Simulation summary

crystal & space group & case & functional & remark & result \\
\hline
alpha-quartz silica & P3$_{2}$21 & $\mathrm{Sn_{Si}}$–$\mathrm{V_{O}}$ pair, total spin moment of 0 μB in the +2 charge state and 1 μB in the +1 charge state & HISS & it has rearranged away from the named sites; one charge is never the lowest (negative U); an unsure charge correction; one vibration describes it poorly; such values missed their lab check & Huang Rhys factor (charge +2, from the geometry of charge +1) 92; effective phonon energy (charge +2, along the +2/+1 configuration coordinate) 21 meV; Huang Rhys factor (charge +1, from the geometry of charge +2) 130; effective phonon energy (charge +1, along the +2/+1 configuration coordinate) 23 meV \\
delafossite palladium cobaltate & - & geometry optimized at the r²SCAN level & r²SCAN & - & mean Fermi velocity 6.77 ×10⁵ m/s \\
the aqueous cleavage of the Si-N bond of Si(NH2)2-NH in the ring Si(NH2)2NH(SiH2NH)2 (a cluster model of silicon nitride) by HF & - & 3 further explicit waters, etchant at 1 mol/L, associative path & ωB97M-V/SMD//B3LYP-D4 & this method missed its lab check & electronic energy of the reactant complex relative to the separated reactants -65.9 kJ/mol; electronic energy of the first transition state relative to the separated reactants (Si-F forms) -47.7 kJ/mol; electronic energy of the first intermediate relative to the separated reactants (adduct) -106.0 kJ/mol; electronic energy of the second transition state relative to the separated reactants (H transfer) -56.0 kJ/mol; electronic energy of the second intermediate relative to the separated reactants (adduct) -56.0 kJ/mol; electronic energy of the third transition state relative to the separated reactants (H transfer) -39.5 kJ/mol \\
surface reaction CH$_{3}$CH$_{2}$CHCH* → CH$_{3}$CHCHCH* + H* on the Si-terminated PtSi(011) surface (axes b < a < c) & - & - & RPBE//rev-vdW-DF2 & - & activation barrier from the adsorbed reactant 0.89 eV \\